Computed values

Within r²SCAN, PdAg3Zn4 (Pmna) is found to have a states at the Fermi level of 0.26 per eV per atom.
Pd2Au8In (C2/m) was studied in r²SCAN, where its states at the Fermi level equals 0.33 per eV per atom.
Within r²SCAN, Ba3Pt3Zn (Cmcm) is found to have a states at the Fermi level of 0.55 per eV per atom.
LaCo3 (R-3m) was studied in r²SCAN, where its states at the Fermi level equals 0.81 per eV per atom.
V5GeB2 (I4/mcm) was studied in r²SCAN, where its states at the Fermi level equals 0.44 per eV per atom.
TaW5 (C2/m) was studied in r²SCAN, where its states at the Fermi level equals 0.34 per eV per atom.
La4IrTeSe2 (P2/m) was studied in r2SCAN+rVV10, where its states at the Fermi level equals 0.63 per eV per atom.
Mn2Co2NiRhGa2 (P-4m2) was studied in r²SCAN, where its states at the Fermi level equals 0.35 per eV per atom.